Computed values

## V₄CN₃ (Pm3̄m)
SCAN results
formation energy from the elements: -1.0 eV atom⁻¹

## TaNiSi₄ (R3̄m)
WC results
average DOS within approximately ±0.2 eV of the Fermi level: 0.468 states/eV per atom

## ZnS (P6₃mc), biaxial ε∥ = -0.8%, (112̄0) plane
PET-OMAD-S (machine-learned potential) results
strain energy: 1.029 meV/atom
mean in-plane stress σ∥ (positive = tensile): -1.073 GPa

## Ti₅C₂N₃ (I4/mmm), ε_[001] = -3%, uniaxial
PET-OMat-S (machine-learned potential) results
strain energy: 14.51 meV/atom
uniaxial stress (+ tensile, − compressive): -16.67 GPa

## Ga₆P₅As (P3m1), +2% (0001) biaxial strain, out-of-plane dimension fixed
revPBE results
theoretical min. direct gap: 0.719 eV

## BaPbTi₂O₆ (Fm3̄m), P = 8 GPa
GLLB-SC results
theoretical band-gap energy: 3.4 eV

## ordered In₀.₂₅Ga₀.₂₅Al₀.₅Sb (Pmm2), P = 2 GPa
r2SCAN+D4 results
electron effective mass: 0.15 m_e

## Ta2CrN3 (P-62m)
PBE results
net magnetic moment μ: 0.3 μB/atom

## KTlCl2 (P-3m1), on the lattice of KTlBr2
PBEsol results
C33: 25.86 GPa
C44: 5.49 GPa
ν_VRH: 0.244
isotropic aggregate VP: 2.247 km/s
polycrystalline transverse sound velocity: 1.308 km/s
Debye temperature from elastic constants: 131.6 K

## SnGeTe2 (Cm), +2.4% shear strain between [001] and [010]
HSE06 results
theoretical min. direct gap: 0.521 eV

## Co₂CuAl₂ (R3̄m), biaxial ε∥ = -2.4%, (0001) plane
PBEsol results
net magnetic moment μ: 0.4 μB/atom

## ordered Hf₀.₂₅Ti₀.₇₅O₂ (Pm), biaxial ε∥ = -2%, (001) plane
SCAN results
electron effective mass: 2.34 m_e

## CaAgNiF6 (P-31c)
r2SCAN results
net magnetic moment μ: 0.3 μB/atom

## CrTiHfN3 (Imm2), -1% biaxial strain in the (001) plane
rSCAN results
average DOS within approximately ±0.2 eV of the Fermi level: 0.297 states/eV per atom
spin polarization near the Fermi level: -19.53 %
max. atomic spin moment ms: 2.644 μ_B

## MoO₂ (P4₂/mnm), using the PbO₂ cell parameters
LAK results
average DOS within approximately ±0.2 eV of the Fermi level: 0.223 states/eV per atom
spin polarization near the Fermi level: 100 %
max. atomic spin moment ms: 2.053 μ_B

## TiZnTe₄ (P2/m)
rVV10 results
crystallographic density Dx: 5.864 g/cm³
mean NN distance: 2.778 Å
unit-cell parameter a: 5.922 Å
cell length b: 3.944 Å
length of lattice vector c: 7.609 Å
β angle of the conventional unit cell: 96.47 degrees

## Ba2ScCoO5 (Imma)
PBE+U results
atomic volume: 16 Å³/atom

## Pb2NbSnO6 (P4/mmm)
r2SCAN+rVV10 results
average DOS within approximately ±0.2 eV of the Fermi level: 0.377 states/eV per atom

## In₂SSe₂ (P3̄m1), biaxial ε∥ = +1%, (0001) plane
HSE06 results
theoretical band-gap energy: 0.7 eV

## CuAu-I ordered In₀.₅Ga₀.₅As
PBE+D3 results
formation energy from the elements: -0.3 eV atom⁻¹

## fcc Ta
LDA results
remark: doubtful: the cell is unstable against strain in DFT
C11: 80.94 GPa
C12: 297.7 GPa
C44: 24.08 GPa

## ordered TlCdCl₁.₅I₁.₅ (P4̄m2)
r2SCAN+SOC results
theoretical min. direct gap: 1.772 eV

## Rb₅AuSe₃ (P6̄2m)
PBE results
remark: doubtful
harmonic average of the effective mass of holes over crystal directions: 2.552 m_e

## Al₃B₂P₂As₃ (R3m), biaxial ε∥ = -2%, (112̄0) plane
PBE results
harmonic average of the effective mass of holes over crystal directions: 0.312 m_e
strain energy: 9.862 meV/atom
mean in-plane stress σ∥ (positive = tensile): -4.290 GPa

## LaLuAl₂O₆ (P4/mmm)
SevenNet-0 (machine-learned potential) results
remark: without LO-TO splitting
highest-frequency Γ mode without LO–TO splitting: 853 cm-1

## Ti2CSi (R-3m), +0.8% biaxial strain in the (0001) plane
PBE results
average DOS within approximately ±0.2 eV of the Fermi level: 0.471 states/eV per atom
average vF: 4.070 10⁵ m/s

## Fe₇CoNi₆ (P4/mmm), ε_[001] = -1.2%, uniaxial
PBEsol results
net magnetic moment μ: 1.6 μB/atom

## La₂TiFeO₆ (P4/mmm)
HSE06 results
net magnetic moment μ: 0.2 μB/atom

## CuVTeSe (Pmm2)
PBE+U results
theoretical band-gap energy: 0.0 eV

## FeAsS (P2₁/c), biaxial ε∥ = +1%, (100) plane
PBEsol results
strain energy: 3.500 meV/atom
mean in-plane stress σ∥ (positive = tensile): 4.146 GPa

## ordered Ta₀.₅Nb₀.₅N (Pmma)
LAK results
average DOS within approximately ±0.2 eV of the Fermi level: 0.146 states/eV per atom

## LiPd₂Cu (Fm3̄m), using the LiPd₂Ge cell parameters
PW91+SOC results
average vF: 2.792 10⁵ m/s